First-principles data

formula	symmetry	system	theory	remark	result
baddeleyite-type HfO2	-	Cu(i) center, μ_tot(q = +1) = 0 μB, μ_tot(q = 0) = 1 μB	DFT (r2SCAN)	one charge is never the lowest (negative U); the host also self-traps holes; such values missed their lab check	full width at half maximum of the emission band at 0 K for hole capture at charge 0 0.54 eV
zinc-blende SiGe	No. 216	N(Si) center, chemically ordered alloy, total spin moment of 1 μ_B in the 0 charge state and 0 μ_B in the -1 charge state, with the -1 state in a metastable geometry	hybrid DFT (HSE06)	the same atoms are lower as another defect; such values missed their lab check	full width at half maximum of the emission band at 0 K for electron capture at charge 0 0.07 eV; full width at half maximum of the emission band at 0 K for hole capture at charge -1 0.07 eV
ZrHfO4	No. 7	V(O) center, O site, CN = 2 Hf + 1 Zr, ⟨d⟩ = 2.11 Å, M = 0 μB (q = +2) and 1 μB (q = +1)	hybrid DFT (HSE06)	such values missed their lab check	full width at half maximum of the emission band at 0 K for electron capture at charge +2 0.49 eV
4H-SiC	-	Ti(Si) center, at the k site of Si, total magnetic moment 0 μ_B for q = 0 and 1 μ_B for q = -1	DD-r2SCAN	such values missed their lab check	full width at half maximum of the emission band at 0 K for hole capture at charge -1 0.41 eV
GaN	-	Pt(i) center, μ_tot(q = +1) = 1 μB, μ_tot(q = 0) = 0 μB	hybrid DFT (HSE06)	such values missed their lab check	full width at half maximum of the emission band at 0 K for electron capture at charge +1 0.40 eV; full width at half maximum of the emission band at 0 K for hole capture at charge 0 0.35 eV
Si	-	Re(Si) center, μ_tot(q = +1) = 2 μB, μ_tot(q = 0) = 1 μB	hybrid DFT (HSE06)	such values missed their lab check	full width at half maximum of the emission band at 0 K for electron capture at charge +1 0.11 eV
alpha-quartz SiO2	-	As(Si)–V(O) complex, total spin moment of 1 μB in the +2 charge state and 0 μB in the +1 charge state, with a metastable structure in the +1 charge state	DD-r2SCAN	it has rearranged away from the named sites; an unsure charge correction; such values missed their lab check	full width at half maximum of the emission band at 0 K for electron capture at charge +2 0.69 eV; full width at half maximum of the emission band at 0 K for hole capture at charge +1 0.62 eV
alpha-Al2O3	R-3c	Cr on Al's site, net spin 3 μB at charge 0 and 4 μB at charge -1	hybrid DFT (HSE06)	such values missed their lab check	full width at half maximum of the emission band at 0 K for hole capture at charge -1 0.78 eV
MgO	-	P(O) center, μ_tot(q = +4) = 1 μB, μ_tot(q = +3) = 0 μB	HISS	it has rearranged away from the named sites; one charge is never the lowest (negative U); an unsure charge correction; such values missed their lab check	full width at half maximum of the emission band at 0 K for electron capture at charge +4 0.74 eV
β-Si3N4	No. 176	Os(Si) center, total spin moment of 1 μB in the -1 charge state and 0 μB in the -2 charge state, with a metastable structure in the -2 charge state	hybrid DFT (HSE06)	one charge is never the lowest (negative U); a lower electronic state was found; such values missed their lab check	full width at half maximum of the emission band at 0 K for hole capture at charge -2 0.50 eV
diamond (C)	-	Hf(C) center, μ_tot(q = +1) = 1 μB, μ_tot(q = 0) = 0 μB	hybrid DFT (HSE06)	such values missed their lab check	full width at half maximum of the emission band at 0 K for electron capture at charge +1 0.24 eV
bixbyite In2O3	Ia-3	Cr on In's site, on the In site with 6 O neighbours at a mean 2.19 Å, net spin 2 μB at charge +1 and 3 μB at charge 0, in a metastable form at charge 0	DD-r2SCAN	the host also self-traps holes; such values missed their lab check	full width at half maximum of the emission band at 0 K for hole capture at charge 0 0.50 eV
baddeleyite (ZrO2)	-	Hg(Zr) center, μ_tot(q = -1) = 1 μB, μ_tot(q = -2) = 0 μB	hybrid DFT (HSE06)	one charge is never the lowest (negative U); the host also self-traps holes; such values missed their lab check	full width at half maximum of the emission band at 0 K for hole capture at charge -2 0.41 eV